Computed values

MoO$_3$-II, -1.5% biaxial strain in the (001) plane / M06 / calculated E$_g$ 3.9 eV [experimental value: unstrained MoO3 (α, Pnma): band gap = 3.1 eV]
Mn-Cu-Cd compound Mn$_2$CuCd in F$\bar{4}$3m / DFT-PBEsol / calculated E$_g$ 0.0 eV
Mo-Ga compound MoGa$_6$ in Fm$\bar{3}$m / DFT-HSE06 / calculated E$_g$ 0.0 eV
PbSn2Se2Te in P3m1 / B1WC (remark: doubtful: the cell may not be fully relaxed) / calculated E$_g$ 0.4 eV